First-principles data

Task: estimate the r²SCAN shifted to the HSE06 gap result for Na2MgRhF8 in Cmmm, no. 65.
Answer: refractive index n_a at 589 nm 1.59, refractive index n along [010] at λ = 589 nm 1.51 and refractive index along the c axis at 589 nm 1.59

Q: What does hybrid DFT (HSE06) give for K3LaEr2S6 in C2/m, no. 12 (remark: 4f levels left out)?
A: The calculated E_g is 3.34 eV.

Task: estimate the r²SCAN+U result for Zn2VO4 in C2/m, no. 12.
Answer: stiffness coefficient c46 -12.9 GPa

Q: What does DFT (r2SCAN) give for Y4PtAsS2 in P2/m?
A: The total DOS at the Fermi energy calculated with SOC is 0.50 per eV per atom.

Task: estimate the DFT (r2SCAN) result for MgCu4Bi in F-43m, no. 216.
Answer: unscreened Drude plasma energy 5.34 eV, position of the lowest plasmon resonance 14.56 eV, quasi-static Q_LSPR (−ε_1/ε_2) at 633 nm 0.37, solar absorptivity of the opaque material 34 %, T_vis of a 10 nm film 19 % and average interband dielectric loss factor ε″ over the 800–2500 nm band 44

Task: estimate the DFT (r2SCAN) result for RuRh3In4 in P4/mmm.
Answer: per-atom electron population of the occupied Ru(4d) states 7.6, normalized first moment of the occupied Ru 4d projected density of states about E_F -1.70 eV, per-atom electron population of the occupied Rh(4d) states 8.5, normalized first moment of the occupied Rh 4d projected density of states about E_F -2.46 eV, per-atom electron population of the occupied In(5s) states 0.9 and normalized first moment of the occupied In 5s projected density of states about E_F -6.84 eV

Q: What does DFT (r2SCAN) give for Ca2LaPtO6 in P21/c, no. 14?
A: The Pt atomic magnetic moment μ(Pt) is 0.34 μB.

Q: What does DFT (r2SCAN) give for KCdZnF6 in P312, no. 149?
A: The calculated E_g is 0.00 eV.

Task: estimate the DFT (r2SCAN) result for Ti6CrSn2 in P-62m, no. 189.
Answer: net magnetization 0.00 Bohr magnetons per atom

Task: estimate the DFT (r2SCAN) result for Cu2ZrSeS2 in C2/m, no. 12.
Answer: shear modulus 22.0 GPa, Young's modulus of elasticity 57.7 GPa, lateral contraction ratio ν 0.31, density 4.96 g/cm³, bulk modulus (K) 44.8 GPa and universal anisotropy index (5G_V/G_R + K_V/K_R − 6) 1.2

Q: What does DFT (r2SCAN) give for YMg7 in I4/mmm, no. 139?
A: The bulk modulus K is 41 GPa.

Task: estimate the DFT (r2SCAN) result for Sr2NiRhZn6 in Fm-3m, no. 225.
Answer: per-atom electron population of the occupied Ni(3d) states 9.1, normalized first moment of the occupied Ni 3d projected density of states about E_F -2.10 eV, per-atom electron population of the occupied Rh(4d) states 8.9, normalized first moment of the occupied Rh 4d projected density of states about E_F -2.57 eV, per-atom electron population of the occupied Zn(3d) states 10 and normalized first moment of the occupied Zn 3d projected density of states about E_F -7.15 eV

Q: What does r²SCAN+rVV10 give for Sb-121 Moessbauer spectrometry of Ba6SbP2I3 in C2/m, no. 12?
A: The chemical isomer shift of antimony with respect to InSb is 1.16 mm/s, the e²qQ for Sb is -2.09 mm/s, the principal component of the electric field gradient at the antimony site is 4.76 ×10²¹ V/m² and the antimony electric field gradient (EFG) asymmetry parameter is 0.04.

Q: What does DFT (r2SCAN) give for Am2PoO2 in I4/mmm?
A: The Am atomic magnetic moment μ(Am) is 5.50 μB, the Po atomic magnetic moment μ(Po) is -0.26 μB and the O atomic magnetic moment μ(O) is -0.09 μB.

Q: What does DFT (r2SCAN) give for Fe3Ge in Pm-3n?
A: The shear modulus is 69.6 GPa, the Young's modulus of elasticity is 183 GPa, the lateral contraction ratio ν is 0.31, the density is 8.04 g/cm³, the bulk modulus (K) is 163 GPa and the universal anisotropy index (5G_V/G_R + K_V/K_R − 6) is 2.4.

Q: What does DFT (r2SCAN) give for SrNi2Cu3 in P6/mmm, no. 191?
A: The imaginary part of the interband dielectric function at 0.5 eV is 37, the imaginary part of the interband dielectric function at 0.75 eV is 46, the imaginary part of the interband dielectric function at 1 eV is 41, the imaginary part of the interband dielectric function at 1.25 eV is 24, the imaginary part of the interband dielectric function at 1.5 eV is 18 and the imaginary part of the interband dielectric function at 2 eV is 13.

Task: estimate the DFT (r2SCAN) result for HfZr2NbN in P4/mmm, no. 123.
Answer: reflectance at 450 nm 50 %, reflectance at 550 nm 54 %, reflectance at 633 nm 57 % and reflectance at 650 nm 57 %

Q: What does r²SCAN+rVV10 give for Ce2NI3 in C2/m, no. 12?
A: The electron effective mass is 3.00 m0.

Q: What does DFT (r2SCAN) give for La6YAl in P4/mmm, no. 123?
A: The N_5d(E_F) of La in states/(eV·La atom) is 1.14, the N_4f(E_F) of La in states/(eV·La atom) is 0.12, the N_4d(E_F) of Y in states/(eV·Y atom) is 1.10 and the N_3p(E_F) of Al in states/(eV·Al atom) is 0.42.

Task: estimate the r²SCAN+U result for LiZnVF6 in P321, no. 150.
Answer: calculated minimum direct band gap 1.86 eV

Task: estimate the r²SCAN+rVV10 result for AgIn3P2Te2 in P-4m2, no. 115.
Answer: electron effective mass 0.07 m0

Task: estimate the r²SCAN shifted to the HSE06 gap result for Pd2P2O7 in C2/c.
Answer: lowest photon energy with direct absorption coefficient α_dir ≥ 1 μm⁻¹ 3.00 eV, calculated offset of the absorption onset above the band gap 0.14 eV, lowest photon energy with direct absorption coefficient α_dir ≥ 10 μm⁻¹ 3.14 eV, direct contribution to the absorption coefficient at 589 nm 0.00 per μm and photovoltaic efficiency limit of a 0.5 μm film from direct optical transitions 4.4 %

Q: What does DFT (r2SCAN) give for BaP2TeS8 in R-3, no. 148?
A: The calculated smallest direct gap including spin–orbit coupling (SOC) is 1.40 eV.

Task: estimate the DFT (r2SCAN) result for Mg2Ag3Sn in P2/m, no. 10.
Answer: per-atom electron population of the occupied Ag(4d) states 9.9, normalized first moment of the occupied Ag 4d projected density of states about E_F -5.54 eV, per-atom electron population of the occupied Sn(5s) states 1.7, normalized first moment of the occupied Sn 5s projected density of states about E_F -7.41 eV, per-atom electron population of the occupied Sn(5p) states 3.4 and normalized first moment of the occupied Sn 5p projected density of states about E_F -3.30 eV

Q: What does DFT (r2SCAN) give for Ca9O2F14 in P-3, no. 147?
A: The formation energy from the elements is -4.04 eV atom⁻¹.

Q: What does DFT (r2SCAN) give for Hf3P in P42/n?
A: The mean Bader charge on hafnium atoms is 0.70 e and the mean Bader charge on phosphorus atoms is -2.10 e.

Q: What does DFT (r2SCAN) give for Ti3Pd12Al in P4/mmm, no. 123?
A: The λ at the reflectance dip is 480 nm and the reflectance R(λ_dip) is 58 %.

Q: What does DFT (r2SCAN) give for SrYAl6 in Pmm2, no. 25?
A: The imaginary part of the interband dielectric function at 0.5 eV is 85, the imaginary part of the interband dielectric function at 0.75 eV is 43, the imaginary part of the interband dielectric function at 1 eV is 36, the imaginary part of the interband dielectric function at 1.25 eV is 37, the imaginary part of the interband dielectric function at 1.5 eV is 37 and the imaginary part of the interband dielectric function at 2 eV is 30.

Task: estimate the DFT (r2SCAN) result for AgS in Cmcm, no. 63.
Answer: λ at the reflectance dip 530 nm and reflectance R(λ_dip) 10 %

Q: What does r²SCAN+rVV10 give for Y4BiTeSe2 in P2/m, no. 10?
A: The bulk modulus K is 74 GPa.

Q: What does DFT (r2SCAN) give for Fe4GaAl5 in Pmmm, no. 47?
A: The bulk modulus K is 113 GPa.

Q: What does DFT (r2SCAN) give for CuP4N7 in Pmn21, no. 31?
A: The electron effective mass is 1.40 m0.